DFT results

## fluorinated α-Al2O3(0001), with 15.3 bridging F per nm², recoil ejection of O from the surface, kick 25° from the outward normal at a random open azimuth to the O atom, which has 4 O-Al bonds to the surface and lies 2.07 Å below the highest atom, 1.37 nm² cell at 0 K, one trajectory after a recoil of 20.51 eV
r2SCAN molecular dynamics results
maximum restoring force on the O atom: 13.88 eV/Å
height gained by the oxygen atom at the force maximum: 1.18 Å
polar ejection angle θ as the O clears the surface: 10 degrees
lateral translational energy of O upon detachment from the surface: 0.02 eV
slab kinetic energy as the O atom clears the surface: 5.28 eV
max atomic displacement (slab atoms, at the time of O escape): 0.46 Å